Calculated properties

According to r²SCAN+rVV10, an isolated slab with 8 metal-atom layers built from bulk P21/c ZrO$_2$ in the (011) orientation (peroxo groups on both surfaces from 1 additional O per 38 Å² on each) (remark: not checked against measurements; the k-mesh can miss a band edge) has an ionisation energy (mean of both faces) of 6.88 eV, an electron affinity (mean of both faces) of 3.00 eV and a computed band gap (counting any surface states) of 3.88 eV.
According to r²SCAN+rVV10, a freestanding Hf$_{0.5}$Zr$_{0.5}$O$_2$ membrane with (112) faces and 8 cation layers, derived from the tetragonal P42/nmc polymorph (top and bottom each with 3 extra O as peroxide per 37 Å² cell, alternating atomic layers of Hf and Zr, (hkl) in the 3.6 × 3.6 × 5.2 Å setting) (remark: not checked against measurements; it may have no barrier to the lower form; only metastable; the k-mesh can miss a band edge) has an ionisation energy (face with the higher vacuum level) of 7.30 eV, an ionisation energy (face with the lower vacuum level) of 7.05 eV, an electron affinity (face with the higher vacuum level) of 4.40 eV, an electron affinity (face with the lower vacuum level) of 4.15 eV and a computed band gap (counting any surface states) of 2.90 eV.
At the one-shot HSE06 on r²SCAN+rVV10 orbitals and geometries level, a free-standing (011) slab of antipolar orthorhombic (Pbca) HfO$_2$ with 12 cation layers (indexing cell: 10.0 × 5.2 × 5.0 Å, adsorbates: none) (remark: this method missed its lab check; the k-mesh can miss a band edge) shows an ionisation energy (from the bulk band edge, mean of both faces) of 7.71 eV.